1. I_Rh defect 0.2 Å beneath the Al/Rh-terminated (110) surface of RhAl, I displaced from the lattice site after relaxation: RPBE on rescaled rev-vdW-DF2 geometries (remark: the same calculation in rev-vdW-DF2 missed its lab check on pure metals) E_sub (I from HI(g) − ½H2(g), Rh to Rh(s)) 0.28 eV, solute segregation energy (zero at the corresponding site 4.3 Å deep, negative where this site is more stable) -7.03 eV
2. amorphous In-Ga-Zn-O (In:Ga:Zn = 3:1:1), In atom (bonded to 6 O; to 5 O without the defect; 2.74 Å from the defect) at interstitial H (charge -1; as a hydroxyl; nearest metals In at 2.7 Å, In at 2.7 Å, In at 3.0 Å, In at 3.3 Å and In at 3.5 Å): LAK on r²SCAN geometries (remark: such values missed their lab check, which had only other elements; a learned potential made the glass; it may ionize in a larger cell; metals trap two of the electrons, and in HSE06 such forms are almost never as stable as charge +1) C_Q (e²qQ/h) of ¹¹⁵In 307 MHz